Computed values

Calculations on Ce on Hf's site in HfO2 (space group Pca21) with r2SCAN with HSE06 band edges (remark: less sure for a partly filled d or f shell; the carriers may be the host's own; a charge may not be stable; the host's gap may be too narrow; not checked against measurements) yield a (-/2-) charge transition level above the VBM of 5.70 eV and a (-/2-) charge transition level below the CBM of 0.38 eV.
Calculations on interstitial C in α-Si3N4 (space group P31c) with HSE (remark: a lower state may be missing; the host's gap may be too narrow; this method missed its lab check) yield a (2+/+) charge transition level above the VBM of 1.66 eV, a (2+/+) charge transition level below the CBM of 4.47 eV, a (+/0) charge transition level above the VBM of 2.09 eV and a (+/0) charge transition level below the CBM of 4.04 eV.
With DD-r2SCAN, we obtain for zinc incorporated on the silicon sublattice in 4H-SiC (in its lowest form at each charge) (remark: not checked against measurements) a (-/2-) charge transition level above the VBM of 1.49 eV, a d(ET − EV)/dp, -1/-2 level of 3 meV/GPa and a linear pressure coefficient of E_CBM − ε(-1/-2) of 0 meV/GPa.
With r²SCAN, we obtain for the tin-platinum pair (Sn(Si)–Pt(Si)) in diamond cubic Si (space group Fd-3m) (net spin 0 μB at charge 0 and 1 μB at charge -1) (remark: the spin is unsure; this method missed its lab check) a (0/-) charge transition level above the VBM of 0.77 eV and a (0/-) charge transition level below the CBM of 0.01 eV.
With HSE, we obtain for substitutional Mo on one Se site with an adjacent Se vacancy on the opposite side of free-standing monolayer 2H-MoSe2 (remark: such values missed their lab check) a (+/0) charge transition level above the VBM of 0.42 eV, a (+/0) charge transition level below the CBM of 1.56 eV, a vacuum-aligned ε(+1/0) of -5.30 eV, a (0/-) charge transition level above the VBM of 1.50 eV, a (0/-) charge transition level below the CBM of 0.48 eV and a vacuum-aligned ε(0/-1) of -4.23 eV.
With r²SCAN, we obtain for mercury incorporated on the zirconium sublattice in m-ZrO2 (net spin 0 μB at charge 0 and 1 μB at charge -1, in a metastable form at charge 0) (remark: one charge is never the lowest (negative U); this method missed its lab check) a (0/-) charge transition level above the VBM of 0.39 eV and a (0/-) charge transition level below the CBM of 3.76 eV.